Computed values

We ran SevenNet-l3i5 (machine-learned potential) on an oxygen-for-nitrogen substitution in γ-Ge<sub>3</sub>N<sub>4</sub> in Fd-3m (substituted fraction x = 1/16) and found that its energy of substitution is -1.57 eV.

We ran PET-MAD-S 1.6 (machine-learned potential) on a phosphorus-for-tellurium substitution in BiCuOTe in P4/nmm (substituted fraction x = 1/8) and found that its energy of substitution is 0.52 eV.

We ran PBE+D3 on Si substituting for Ga (site 3 of 4) in Ga4Se3S in P3m1 (1 in 16) (remark: doubtful: it includes the strain energy of another functional's geometry) and found that its energy of substitution is 1.63 eV.

We ran SevenNet-0+D3(BJ) (machine-learned potential) on a titanium-for-antimony substitution (site 2 of 4) in S<sub>5</sub>Sb<sub>4</sub>Se in P1 (substituted fraction x = 1/12) and found that its energy of substitution is -3.03 eV.

When a chlorine-for-sulfur substitution (site 1 of 3) in BeCd<sub>5</sub>S<sub>3</sub>Se<sub>3</sub> in P3m1 (substituted fraction x = 1/12) is calculated with r²SCAN+D3(BJ) (remark: doubtful: it includes the strain energy of another functional's geometry), the energy of substitution is 0.87 eV.

We ran PET-OMat-S (machine-learned potential) on a cesium-for-potassium substitution in potassium sodium titanium fluoride (KNaTiF<sub>6</sub>) in F-43m (substituted fraction x = 1/4) and found that its energy of substitution is 0.10 eV.

We ran PBE+D3(BJ) on sulfur-site chlorine in trigonal Ga4Te2SeS in P3m1 (1 out of 4) and found that its energy of substitution is 0.63 eV.

When Zn substituting for Co in CoWP in Pnma (1 in 8) is calculated with DFT-r2SCAN (remark: doubtful: it includes the strain energy of another functional's geometry), the energy of substitution is 2.54 eV.

We ran DFT-PBEsol on a cobalt-for-tungsten substitution in W-Mo-Cu-Al compound WMoCuAl<sub>5</sub> in P4/mmm (substituted fraction x = 1/4) and found that its energy of substitution is -0.16 eV.

We ran DFT-r2SCAN on a germanium-for-antimony substitution (site 1 of 4) in gallium aluminum antimonide (Ga<sub>3</sub>AlSb<sub>4</sub>) in P3m1 (substituted fraction x = 1/16) and found that its energy of substitution is 0.64 eV.

When an arsenic-for-phosphorus substitution (site 2 of 3) in tantalum niobium molybdenum phosphide (TaNbMo<sub>4</sub>P<sub>6</sub>) in Cm (substituted fraction x = 1/12) is calculated with DFT-PBEsol, the energy of substitution is 0.94 eV.

We ran PBEsol+D3 on Hg substituting for Ga (site 3 of 3) in Ga3AlN3P in P3m1 (1 in 12) (remark: doubtful: it includes the strain energy of another functional's geometry) and found that its energy of substitution is 2.06 eV.

We ran DFT-PBEsol on a carbon-for-nitrogen substitution in hafnium nitride (HfN) in F-43m (substituted fraction x = 1/16) and found that its energy of substitution is 2.11 eV.

When Ge substituting for As (next to 1 Al, 1 As and 2 Ga) in GaAlAs2 in P2/m (1 in 16) is calculated with PET-OMat-S (machine-learned potential), the energy of substitution is 0.65 eV.

We ran DFT-PBEsol on a sulfur-for-selenium substitution in Ge<sub>2</sub>SeSnTe<sub>2</sub> in P3m1 (substituted fraction x = 1/4) and found that its energy of substitution is 0.00 eV.

We ran SevenNet-0 (machine-learned potential) on a nitrogen-for-oxygen substitution (next to 2 Zr) in hafnium zirconium oxide (HfZrO<sub>4</sub>) in P-4m2 (substituted fraction x = 1/16) and found that its energy of substitution is 5.08 eV.

We ran DFT-PBEsol on a vanadium-for-titanium substitution in titanium tantalum carbide (TiTaC<sub>2</sub>) in R-3m (substituted fraction x = 1/7) and found that its energy of substitution is 1.23 eV.

We ran SevenNet-0 (machine-learned potential) on Ge substituting for Ga in ScInGaN3 in P3m1 (1 in 4) and found that its energy of substitution is 0.35 eV.

When a carbon-for-germanium substitution in 2H-GeSi (substituted fraction x = 1/24) is calculated with MACE-MPA-0 (machine-learned potential), the energy of substitution is 1.71 eV.

We ran revPBE on a germanium-for-titanium substitution in titanium oxide (TiO<sub>2</sub>) in Fd-3m (substituted fraction x = 1/8) (remark: doubtful: it includes the strain energy of another functional's geometry) and found that its energy of substitution is 4.42 eV.

We ran PET-OMat-S (machine-learned potential) on Sb substituting for Se in MoSeTe in P-3m1 (1 in 8) (remark: doubtful: it includes the strain energy of another functional's geometry) and found that its energy of substitution is 1.51 eV.

We ran PBE+D3(BJ) on a phosphorus-for-tellurium substitution (site 4 of 5) in yttrium telluride (Y<sub>2</sub>Te<sub>5</sub>) in P2<sub>1</sub>/m (substituted fraction x = 1/20) and found that its energy of substitution is 1.67 eV.

We ran PBE+D3 on an antimony-for-selenium substitution (site 2 of 4) in rubidium potassium selenide (RbKSe<sub>3</sub>) in P1 (substituted fraction x = 1/18) (remark: doubtful: it includes the strain energy of another functional's geometry) and found that its energy of substitution is 1.27 eV.

We ran PET-OMat-S (machine-learned potential) on a niobium-for-zirconium substitution in Zr-Ga compound ZrGa<sub>3</sub> in I4/mmm (substituted fraction x = 1/9) and found that its energy of substitution is 0.94 eV.